DFT results

Within r2SCAN, cotunnite hafnium oxide is found to have a longest center-to-vertex distance in the Hf coordination polyhedron of 2.544 Å.
Within PET-MAD-S 1.6 (machine-learned potential), rhombohedral HfSi₆C₃Ge₄ in R3m is found to have a C44 of 0.99 GPa and a VRH Poisson's ratio of 0.417.
Within PBEsol, Ti2WCr2Mo in C2/m (remark: doubtful: it includes the strain energy of another functional's geometry) is found to have a formation enthalpy of -0.02 eV per atom.
orthorhombic Sr₂LiAuIn₄ in Amm2 was studied in HSE06, where its mean density of states in a window of roughly ±0.2 eV centred on EF equals 0.327 states/eV per atom.
monoclinic C₁₈H₈N₄O₂ in C2/m (2 GPa) was studied in r2SCAN, where its hole conductivity effective mass (directional harmonic mean) equals 1.727 mₑ.
Within PET-OMAD-S (machine-learned potential), tetragonal Ag₈Al in I4/mmm is found to have a G_VRH of 38.40 GPa, a Hill-averaged Young's modulus of 103.6 GPa, a C11 of 174.4 GPa, a C12 of 71.29 GPa, a C13 of 96.93 GPa and a C33 of 146.3 GPa.
Within r2SCAN, monoclinic W₂GeSn₃ in Cm is found to have a cell parameter a of 9.584 Å, a unit-cell edge length b of 3.513 Å, a length of lattice vector c of 7.065 Å, a D_calc of 11.95 g cm⁻³, a ⟨dNN⟩ of 2.788 Å and a β angle of the conventional unit cell of 111.5 degrees.
Within PBEsol, Fe3PtNi4 in Pmmm (+1% uniaxial strain along [100], other dimensions held) is found to have a mean density of states in a window of roughly ±0.2 eV centred on EF of 0.881 states/eV per atom, a spin polarization near the Fermi level of -58.81 %, a max. atomic spin moment ms of 2.847 Bohr magnetons, an energy relative to the unstrained structure of 1.250 meV per atom and a uniaxial tensile stress (negative in compression) of 3.849 GPa.
Within PBEsol, orthorhombic scandium(III) sulfide in Fddd ((001) plane strained biaxially by +1.2%) is found to have a hole conductivity effective mass (directional harmonic mean) of 0.406 mₑ, an energy relative to the unstrained structure of 2.294 meV per atom and an average of the two in-plane principal stresses (tension taken as positive) of 1.463 GPa.
Within GW (G₀W₀@PBE), delafossite copper indium oxide (-1.5% [11̄00] uniaxial strain) is found to have a calculated min. direct gap of 1.894 eV.
triclinic Ag₃AuCd₂O₈ in P1̄ ((010) plane strained biaxially by -2.4%) was studied in r2SCAN (remark: doubtful), where its hole conductivity effective mass (directional harmonic mean) equals 2.951 mₑ.
monoclinic bismuth selenochloride in P2₁/m was studied in r2SCAN+rVV10, where its calculated min. direct gap equals 1.890 eV.
trigonal CdZn₇O₈ in P3m1 ((112̄0) plane strained biaxially by +1%) was studied in PBEsol (remark: doubtful: the gap is so narrow that the bands may be crossed or inverted), where its calculated band-gap energy equals 0.13 eV.
Within PET-OMat-S (machine-learned potential), trigonal RuIrCo in P3m1 (12 GPa) is found to have an atomic volume of 12.6 Å³ per atom.
rhombohedral Al₇PAs₂Sb₄ in R3m (4 GPa) was studied in PET-MAD-S 1.6 (machine-learned potential), where its atomic volume equals 24.7 Å³ per atom.
Within PBEsol, tetragonal Fe₃B₂ in P4/mbm (6 GPa) is found to have an atomic volume of 8.2 Å³ per atom.
Within PBEsol, NaLiNb2S4 in P-3m1 is found to have a me* of 0.55 mₑ.
low-temperature monoclinic BaBiO3 in P21/c (+3% biaxial strain in the (001) plane) was studied in PBEsol, where its mean density of states in a window of roughly ±0.4 eV centred on EF equals 0.096 states/eV per atom, its energy relative to the unstrained structure equals 19.08 meV per atom and its average of the two in-plane principal stresses (tension taken as positive) equals 6.219 GPa.
Within AM05, tetragonal Ag₂AuAl in P4/mmm is found to have an atomic volume of 16.3 Å³ per atom.
InSbS3 in P3m1 was studied in AFQMC, where its cohesive energy per atom equals 3.380 eV per atom.
tetragonal CoGaGe in P4/nmm ((001) plane strained biaxially by -1.2%) was studied in PBEsol, where its cell parameter a equals 3.873 Å, its length of lattice vector c equals 5.492 Å, its D_calc equals 8.115 g cm⁻³, its ⟨dNN⟩ equals 2.443 Å, its min. Ge–1NN distance equals 2.427 Å and its longest center-to-vertex distance in the Ge coordination polyhedron equals 3.016 Å.
tetragonal BaTa₄C₆ in P4/mmm (+2% [110] uniaxial strain) was studied in HSE06, where its calculated band-gap energy equals 0.00 eV.
Within SevenNet-l3i5 (machine-learned potential), tetragonal Ni₉GaGe₂ in P4/mmm is found to have an atomic volume of 11.4 Å³ per atom.
orthorhombic Zn₂SnGeN₄ in Pmn2₁ ((010) plane strained biaxially by +1.5%) was studied in r2SCAN, where its calculated min. direct gap equals 0.923 eV.